Q: What does PBEsol give for UPtSn [P6̄2m, hexagonal] (+1% uniaxial strain along [1-100])?
A: The lattice constant a is 7.357 Å, the lattice constant c is 4.111 Å, the density is 14.33 g/cm³, the mean distance to the nearest neighbour is 2.854 Å, the shortest distance from Sn to its first shell of neighbours is 2.769 Å and the longest distance from Sn to its first shell of neighbours is 2.790 Å.

Q: What does HSE06+BSE give for 2H β-CuCNS?
A: The reflectance at 589 nm is 17.10 % and the refractive index at 589 nm is 2.410.

Task: estimate the PBEsol result for a two-dimensional crystal of vanadium(III) oxychloride (+4.8% biaxial strain in its plane).
Answer: magnetic moment 0.67 μB/atom

Q: What does MS0 give for Cu₃Pb₃Se₅Te [P3m1, trigonal] (on the lattice of Sn3Pb3Se5Te)?
A: The density of states within about 0.4 eV of the Fermi level is 0.561 states/eV per atom.